First-principles data

Within PBEsol ΔSCF on r2SCAN+rVV10 geometries, a Xe atom (no bond to the surface) of reacted XeF2 (split into Xe (with no bond to the surface) and 2 × F (on Si)) on Si(110), with one H on each top Si atom (coverage 0.80 per nm²) (remark: not checked against measurements; other products may be lower) is found to have a Xe 3d5/2 binding energy shift relative to Xe bonded to 2 F in gas-phase XeF2 of -4.44 eV.
Within PBEsol ΔSCF on r2SCAN+rVV10 geometries, a Xe atom (bonded to Ir of the surface) of reacted XeF2 (split into Xe (on Ir) and 2 × F (on Ir)) on Ir(111)-(2×2)-O (θ = 1/4, fcc sites) (θ = 0.98 nm⁻²) (remark: not checked against measurements; other products may be lower) is found to have a work-function-corrected Xe 3d5/2 binding energy shift vs. Xe with 2 bonded F neighbours in XeF2 vapour (Φ of the adsorbate-free surface added) of -4.45 eV.